Within r²SCAN+rVV10, an unsupported (100) thin film of β-phase (C2/m) Ga2O3 with a thickness of 6 cation layers (indexed on a 12.2 × 3.0 × 5.8 Å cell, 2×1 cell, with 1 × (O replaced by 2 F) on each face per 35 Å² cell) (remark: not checked against measurements) is found to have a σ_surf along the 6.08 Å cell vector (tension-positive convention) of -0.30 N/m, a surface stress τ transverse to the 6.08 Å unit-cell edge (τ > 0 tensile) of 0.31 N/m and an unsigned shear surface stress along the cell's 6.08 Å side of 0.01 N/m.